Task: estimate the r2SCAN ΔSCF on r2SCAN+rVV10 geometries result for a Cl atom (no bond to the surface; accepting 3 H bonds from O) of reacted HCl (split into Cl (with no bond to the surface) and H (on O)) on α-Al2O3 with a hydroxylated (0001) facet carrying terminal OH at 5.1 nm⁻² and bridged OH at 5.1 nm⁻² (coverage 0.73 × 10¹⁴ cm⁻²) (remark: its lab check passed, but had no case like this; other products may be lower).
Answer: Cl 2p3/2 core ionization energy (relative to the vacuum level of the surface with no adsorbate, calibrated using one experimental peak) 204.38 eV

Task: estimate the r2SCAN ΔSCF on r2SCAN+rVV10 geometries result for a Cl atom (in Cl4Mo; bonded to Mo, and to Au of the surface; one of 2 alike) of the adsorbed product of the step MoCl5 → MoCl4* + Cl* on pristine gold (111) substrate (coverage 0.86 × 10¹⁴ cm⁻²) (remark: its lab check passed, but had no case like this; the real surface's full reconstruction is left out; the product may have lower forms).
Answer: binding energy of the Cl 2p3/2 photoemission line (zero at the Fermi level, calibrated using one measured line) 197.56 eV

Q: What does HSE06 ΔSCF on r2SCAN+rVV10 geometries give for a Cl atom (in Cl2HSi; bonded to Si) of reacted SiHCl3 (split into Cl2HSi (on Cu and O) and Cl (on Cu)) on pristine Cu2O (111) facet (coverage 0.81 × 10¹⁴ cm⁻²) (remark: its lab check passed, but had no case like this; another termination may be more stable; the surface is metastable, as it has a lower form; includes a rearrangement of the slab; other products may be lower; less sure, as electrons probably drifted into a level that the hole pulls down)?
A: The Cl 2p3/2 core ionization energy (relative to the vacuum level of the surface with no adsorbate, calibrated using one experimental peak) is 205.68 eV.

Task: estimate the PBEsol ΔSCF on r2SCAN+rVV10 geometries result for a Cl atom (bonded to 3 Ni of the surface) of the adsorbed product of the step MoO2Cl2 → MoO2Cl* + Cl* on pristine nickel (111) substrate (coverage 1.20 × 10¹⁴ cm⁻²) (remark: its lab check passed, but had no case like this; the product may have lower forms).
Answer: binding energy of the Cl 2p3/2 photoemission line (zero at the Fermi level, calibrated using one measured line) 198.59 eV

Q: What does PBEsol ΔSCF on r2SCAN+rVV10 geometries give for a Cl atom (bonded to Ta, and to Hf of the surface; Cl-Ta 2.40 Å, Cl-surface Hf 2.85 Å) of intact adsorbed TaCl5 on clean monoclinic HfO2(001) slab (coverage 0.95 × 10¹⁴ cm⁻²) (remark: its lab check passed, but had no case like this; the surface is metastable, as it has a lower form; at best metastable, as a reacted form is lower)?
A: The Cl 2p3/2 core ionization energy (relative to the vacuum level of the surface with no adsorbate, calibrated using one experimental peak) is 204.78 eV.

Task: estimate the r2SCAN ΔSCF on r2SCAN+rVV10 geometries result for a Cl atom (in BCl2; bonded to B; one of 2 alike) of reacted BCl3 (split into BCl2 (on O) and Cl (on In)) on clean bixbyite In2O3(111) surface (coverage 0.56 × 10¹⁴ cm⁻²) (remark: its lab check passed, but had no case like this; other products may be lower).
Answer: Cl 2p3/2 core ionization energy (relative to the vacuum level of the surface with no adsorbate, calibrated using one experimental peak) 204.95 eV

Task: estimate the PBEsol ΔSCF on r2SCAN+rVV10 geometries result for a Cl atom (in Cl3In; bonded to In, and to Si of the surface) of reacted InCl3 (inserted into a surface Ge-Si bond) on Si0.5Ge0.5(100)-(2×1):H with one H per dimer atom (coverage 0.82 × 10¹⁴ cm⁻²) (remark: its lab check passed, but had no case like this; one random arrangement of the alloy; other products may be lower).
Answer: Cl 2p3/2 core ionization energy (relative to the vacuum level of the surface with no adsorbate, calibrated using one experimental peak) 204.27 eV

Task: estimate the r2SCAN ΔSCF on r2SCAN+rVV10 geometries result for a Cl atom (bonded to Si of the surface) of reacted SiH2Cl2 (split into ClH2Si (on C and Si) and Cl (on Si)) on bare 4H-SiC(11-20) (coverage 0.93 × 10¹⁴ cm⁻²) (remark: its lab check passed, but had no case like this; other products may be lower).
Answer: Cl 2p3/2 core ionization energy (relative to the vacuum level of the surface with no adsorbate, calibrated using one experimental peak) 204.26 eV